Simulation summary

Calculations on AgMg2AlS4 (Pmn21) with r²SCAN+rVV10 yield a shear modulus of 20 GPa and a Young's modulus of 55 GPa.

With r²SCAN+rVV10, we obtain for ZnBe2Se3 (Cc) a shear modulus of 46 GPa and a Young's modulus of 114 GPa.

With r²SCAN+rVV10, we obtain for AgMnBr4 (P21/c) a shear modulus of 9 GPa and a Young's modulus of 24 GPa.

Calculations on MnCu4Sn (F-43m) with r2SCAN meta-GGA yield a shear modulus of 63 GPa and a Young's modulus of 163 GPa.